Calculated properties

We ran r²SCAN on the (010) surface of LaPd5Hg4 (Cmmm) and found that its work function is 4.20 eV.
We ran r²SCAN on orthorhombic Cd1 Mg1 O2 (#33) and found that its volume is 13.8 Å³/atom.
We ran r²SCAN on AgSbO3 (Pmma) (elements: metals) and found that its energy of the cheapest swap of two unlike atoms is 3.38 eV.
We ran r2SCAN+rVV10, against HSE06's band edges on Ga_Ge in triclinic Br14 Cl18 Ge7 Sc6 (#1) and found that its defect's donor level, below the conduction-band bottom is 1.52 eV, its defect's acceptor level, above the valence-band top is 1.81 eV and its defect's deepest level, from the nearer band edge is 1.52 eV.
When the (010) surface of orthorhombic Al1 C2 N1 Si2 (#36) is calculated with r2SCAN+rVV10, the surface energy is 2.75 J/m2.
When orthorhombic Ba1 F1 O5 Se1 V1 (#61) is calculated with r²SCAN, the density is 4.36 g/cm³, the energy above competing phases is -23 meV/atom and the cohesive energy is 5.10 eV/atom.
When the (011) surface of orthorhombic Ga4 Ge2 K1 Pt1 (#25) is calculated with r2SCAN+rVV10, the surface energy is 0.84 J/m2.
When orthorhombic Na1 P1 Sn1 (#62) is calculated with r2SCAN+rVV10, the net magnetic moment is 0.00 μB/atom.
We ran r²SCAN on tetragonal C5 Si3 (#121) and found that its volume is 9.1 Å³/atom.
We ran r²SCAN on monoclinic Cu3 Li1 O6 Sn2 (#12) and found that its shear modulus is 44 GPa and its Young's modulus is 116 GPa.
When the (001) surface of tetragonal As1 Bi1 Sc2 (#129) is calculated with r²SCAN, the work function is 4.43 eV.
When the (301) surface of tetragonal Ga1 Sc2 Si2 (#127) is calculated with r²SCAN, the surface energy is 1.24 J/m2.
When rhombohedral Ca2 Pd6 Y7 (#146) is calculated with r²SCAN, the volume is 24.6 Å³/atom.
We ran r2SCAN+rVV10 on Cr23RuO72 (Pm) and found that its density is 3.08 g/cm³, its energy above competing phases is 56 meV/atom and its cohesive energy is 4.72 eV/atom.
We ran r²SCAN on the (010) surface of orthorhombic N10 Ti9 (#65) and found that its surface energy is 1.29 J/m2.
When orthorhombic Hf1 Sb1 (#63) is calculated with r²SCAN, the density is 10.87 g/cm³, the energy above competing phases is -95 meV/atom, the cohesive energy is 5.08 eV/atom and the states at Fermi level is 0.57 per eV per atom.